DFT results

## Na4CoO3 (sodium cobalt oxide) (Cc, No. 9)
derived from displacements and Berry phases for the dielectric response (r2SCAN+U) results
mean frequency of the polar vibrations: 99 cm⁻¹

## KCaV2F9 (potassium calcium vanadium fluoride) (C2221, No. 20)
derived from displacements and Berry phases for the dielectric response (r2SCAN+U) results
mean frequency of the polar vibrations: 108 cm⁻¹

## Bi2FeGaO6 (R3)
derived from displacements and Berry phases for the dielectric response (r2SCAN+U) results
mean frequency of the polar vibrations: 137 cm⁻¹

## Fe9O10 (iron oxide) (P-1, No. 2)
derived from displacements and Berry phases for the dielectric response (r2SCAN+U) results
mean frequency of the polar vibrations: 295 cm⁻¹